DFT results

## monoclinic In2CuSe2S2 (#5)
r2SCAN+rVV10 results
plasma energy: 2.12 eV
rms band velocity at the Fermi level: 2.44 ×10⁵ m/s
product of electrical resistivity ρ and carrier mean free path λ: 28.9 ×10⁻¹⁶ Ω m²
plasma frequency along the direction where it is lowest: 1.96 eV
maximum Drude plasma frequency: 2.30 eV
ρλ product along the best axis: 25.0 ×10⁻¹⁶ Ω m²

## tetragonal Hf2GeAs (#123)
r²SCAN results
plasma energy: 5.12 eV
rms band velocity at the Fermi level: 7.45 ×10⁵ m/s
product of electrical resistivity ρ and carrier mean free path λ: 14.4 ×10⁻¹⁶ Ω m²
plasma frequency along the direction where it is lowest: 5.00 eV
maximum Drude plasma frequency: 5.36 eV
ρλ product along the best axis: 13.5 ×10⁻¹⁶ Ω m²